{"compound": "bare, unpassivated (-111) surface of the monoclinic polymorph of HfO2", "system": "surface O atom (bonded to 2 Hf, and to Si of the adsorbate; 0.1 Å above the adsorbate-free surface's top heavy atom) beside reacted SiCl4 (split into Cl3Si (on Hf and O) and Cl (on Hf)), coverage 0.76 per nm²", "method": "r2SCAN+rVV10", "remark": "other products may be lower", "smallest bond length d(O–Hf) [Å]": 2.19, "maximum O–Hf bond length [Å]": 2.27, "bond length between surface O and adsorbate Si [Å]": 1.59}